Simulation summary

When Ir_i in amorphous TiO2 (charge state q = +1, arithmetic mean over cells) is calculated with DD-PBE0 on r2SCAN geometries (remark: not checked against measurements; a learned potential made the glass), the overall barrier to travel 10 Å from the most stable position is 2.57 eV.

We ran harmonic transition-state theory on RPBE//rev-vdW-DF2 on the reaction Ru(PhEt)(chd)* → Ru(cyclo[CH2CHCHCHCHCH])(PhEt)* + H* on Ru(10-15) precovered with 1.2 PhEt per nm² (1.69 nm² cell, PhEt: ethylbenzene, chd: 1,3-cyclohexadiene) (remark: an adsorbate's ring lies on the surface, and has nearly left its metal; may be too fast, as any rise to the separated fragments isn't counted) and found that its log10 of the rate constant of the forward reaction in s⁻¹ at 200 °C is 7.9, its log10 of the rate constant of the forward reaction in s⁻¹ at 300 °C is 8.8 and its log10 of the rate constant of the forward reaction in s⁻¹ at 400 °C is 9.4.

We ran r2SCAN on thallium-doped SiGe (F-43m) with a dopant concentration of 3.7×10²⁰ atoms/cm³ (1.56% of the silicon replaced) (atomically ordered alloy, neutral dopants on a regular lattice, r2SCAN cell of the dopant-free crystal) (remark: the same calculation in HSE06 missed its lab check) and found that its relative change in the optical effective mass due to spin-orbit coupling for the undoped host at the same hole density in the rigid-band approximation is 14 %.

We ran RPBE on a Si dangling bond (backed by three Si, a centre of the Pb family) near the interface of Si(001) surface covered with SiO2 (0.9 Å into the Si from interface 1, total charge 0, reaction: Si-H + H2O → Si-OH + H2) (remark: one path at one site in one model; not checked against measurements) and found that its energy of the transition state with respect to a lone neutral passivated site and a free H2O molecule is 1.98 eV and its E_FS relative to isolated neutral passivated site + H2O(g) is 0.09 eV.

When Nb on Zn's site in zinc-blende ZnS (F-43m) is calculated with DD-RSH-CAM, the nearest-neighbour Nb–S distance, charge state +3 is 2.28 angstrom, the Nb off-site displacement, q = +3 is 0.06 angstrom, the nearest-neighbour Nb–S distance, charge state +2 is 2.34 angstrom, the Nb off-site displacement, q = +2 is 0.06 angstrom, the nearest-neighbour Nb–S distance, charge state +1 is 2.39 angstrom and the Nb off-site displacement, q = +1 is 0.05 angstrom.

We ran r2SCAN+rVV10 on a free-standing slab model of the anatase (I41/amd) TiO2 (101) surface containing 6 cation layers (2×1, no adsorbates, 2 Sm_Ti + 1 V_O / 39 Å², dopants mid-film) (remark: not checked against measurements) and found that its solution energy (taking up bixbyite Sm2O3 and giving off rutile TiO2) is 0.880 eV per Sm and its magnitude of the doping-induced change in the vacuum-level step is 0.33 eV.

We ran ωB97M-V/C-PCM//B3LYP-D4 on the aqueous-phase oxidation of the germanium–silicon bond in Ge(SiH3)3-SiH3 (a model cluster for SiGe) using H2O2 as the oxidant along with NH3 (+3 explicit H2O, [preassociated etchant] = 1 M, stepwise oxidation) (remark: this method missed its lab check; the change with temperature is unreliable; ωB97M-V's barriers for Ge and SiGe are far above those from measured etch rates) and found that its log10 of the reaction rate per bond in 1/s from the Eyring equation at 80 °C with the preassociated etchant complex at 1 M is 1.0.

We ran LAK on r2SCAN geometries on an O atom (bonded to 3 In and 1 Ga; 3.45 Å from the defect) at an O vacancy with one H 2.6 Å away (charge -1; as H on metal; the missing O was bonded to 2 In and 2 Zn; the metals nearest to the vacant site are Zn at 1.6 Å, In at 1.9 Å, In at 2.1 Å, Zn at 2.5 Å and Zn at 3.5 Å) in a-InGaZnO (In:Ga:Zn = 2:1:1) (remark: such values missed their lab check; a learned potential made the glass; metals trap two of the electrons, and in HSE06 such forms are almost never as stable as charge +1) and found that its NQCC C_Q for ¹⁷O is -3.62 MHz.

We ran r2SCAN on an O atom (bonded to 2 In, 1 Ga and 1 Zn; to 1 In, 1 Ga and 1 Zn without the defect; 3.95 Å from the defect) at an O vacancy (charge +2; the missing O was bonded to 1 In, 1 Ga and 1 Zn; nearest metals Ga at 1.9 Å, Zn at 2.1 Å, In at 3.0 Å, In at 3.1 Å and In at 3.4 Å) in a-InGaZnO (In:Ga:Zn = 1:2:1) (remark: such values missed their lab check; a learned potential made the glass; the structure isn't a minimum in HSE06; includes a lasting rearrangement of the glass) and found that its NQCC C_Q for ¹⁷O is 3.47 MHz and its quadrupole asymmetry parameter η is 0.52.

When the ligand redistribution WH3F3(g) + SiH4(g) → WH4F2(g) + SiH3F(g) is calculated with CCSD(T)//ωB97X-D3(BJ) (remark: not checked against measurements; its basis overbinds saddles with such heavy atoms, so the barrier is probably too low), the singlet TS enthalpy relative to isolated reactants (T = 298 K) is 34.4 kJ mol⁻¹.

We ran rev-vdW-DF2 on one titanium atom incorporated on the zirconium sublattice of ZrSi2 at 1.1 Å below the silicon-terminated (021) face (lattice parameters c < a < b) (remark: this method missed its lab check on pure metals) and found that its formation energy of substitutional Ti on the Zr site (referenced to the elemental solids) is 0.52 eV and its E_segr from a like site at 4.6 Å depth to this site (negative if exothermic) is -0.04 eV.

We ran ωB97M-V//ωB97X-D3(BJ) on the gas-phase abstraction Ru(cymene)(tmm) + F → Ru(cyclo[C(CH(CH3)2)CHCHC(CH2)CHCH])(tmm) + HF (cymene: p-cymene, tmm: trimethylenemethane) (remark: this method missed its lab check on activation energies) and found that its enthalpy barrier at 298 K with respect to the free reactants on the doublet potential energy surface is -158.3 kJ mol⁻¹.

When an In atom (bonded to 6 O at 2.10 to 2.33 Å) in amorphous In-Zn oxide (In:Zn = 1:2) (defect-free, quenched sample 7) is calculated with r2SCAN (remark: such values missed their lab check, which had only other elements; a learned potential made the glass), the ¹¹⁵In quadrupolar coupling constant C_Q is 237 MHz and the quadrupole asymmetry parameter η is 0.48.

We ran HSE06 on interstitial N in monoclinic ZrO2 (P21/c) (net spin 0 μB at charge +1 and 1 μB at charge 0, in a metastable form at charge +1) (remark: a lower electronic state was found; one charge is never the lowest (negative U); from an extrapolated curve; such values missed their lab check) and found that its relaxation energy in charge state 0, from the equilibrium geometry of charge state +1 is 4.58 eV.

When the reaction O-H* + O-Ta(NtBu)(NMe2)2* → (O)2Ta(NtBu)(NMe2)* + HNMe2 (later ligand exchange; following O-H* + Ta(NtBu)(NMe2)3 → O-Ta(NtBu)(NMe2)2* + HNMe2; the grafted Ta is bonded to one O of the surface) on amorphous SiO2 with 4.1 × 10¹⁴ OH groups/cm² (calculated in a cell of 1.45 square nanometers) is calculated with transition-state theory on r2SCAN+rVV10 (remark: this method missed its lab check on barriers; may be largely strain; one patch of a glass that a learned potential made), the decimal log of the per-second rate constant for surmounting the reaction barrier at 100 °C is 6.7, the decimal log of the per-second rate constant for surmounting the reaction barrier at 200 °C is 7.8, the decimal log of the per-second rate constant for surmounting the reaction barrier at 300 °C is 8.5 and the decimal log of the per-second rate constant for surmounting the reaction barrier at 400 °C is 9.0.

When a Cl atom (in Cl2Ga; bonded to Ga) of reacted GaCl3 (split into Cl2Ga (on Ir) and Cl (on Ir)) on Ir(111), with a quarter layer of O in fcc hollows (2×2) (coverage 0.98 per nm²) is calculated with RPBE ΔSCF on r2SCAN+rVV10 geometries (remark: its lab check passed, but had no case like this; other products may be lower), the Cl 2p3/2 core-level binding energy relative to E_F (calibrated against one experimental peak) is 198.16 eV.